First-principles data

formula, case, theory, remark, electric quadrupole coupling constant C_Q of the O-17 nucleus [MHz]
Ga2O3 (amorphous), "O atom (bonded to 3 Ga at 1.86 to 1.92 Å) (the lower in coupling of 2 such), pristine structure from quench run 3", r2SCAN with semicore states, such values missed their lab check; a learned potential made the glass, 3.29